Within r²SCAN, Si3CGe2 (P3m1, No. 156) is found to have a density of states within about 0.2 eV of the Fermi level of 0.111 states/eV per atom. Neutral As_Ga in Ga2AlAs3 (Cm, No. 8) (under -1% of biaxial strain in the (001) plane, 30-atom cell, from the pure elements) was studied in PBEsol (remark: doubtful), where its formation energy equals 2.06 eV. The (110) surface of magnesium monoxide (MgO) (19.3 Å film) was studied in PBE0@PBE, where its electron affinity equals 1.87 eV. In experiments on MgO (Fm-3m), the electron affinity is 1.2 eV. Within PBE, the (11-20) surface of AgAl (R-3m) (8.7 Å film) is found to have a calculated band gap of 0.00 eV. Within r²SCAN, the (10-10) surface of PtSb2 (P-3m1) (10.4 Å film) is found to have a density of states within about 0.2 eV of the Fermi level of 0.394 states/eV per atom. A 2D sheet of stannic selenide (SnSe2) was studied in BLYP, where its electron affinity equals 5.29 eV. Within PBE+D3, a 2D sheet of boron nitride (BN) is found to have an ionization potential of 5.91 eV. A (100) film of CoPt2Ni3 (about 13 Å thick (on the ordered crystal's own axes), with Al for the outermost Pt) was studied in PBE+rVV10L, where its density of states within about 0.2 eV of the Fermi level equals 1.145 states/eV per atom, its spin polarisation near the Fermi level equals -57.65 % and its largest spin moment on one atom equals 1.817 μB.